First-principles data

Compound; Space group; Case; Method; Remark; top zone-centre optical mode [cm^-1]
Ni4Pt; I4/m, No. 87; -1.5% [110] uniaxial strain; r²SCAN; without LO-TO splitting; 262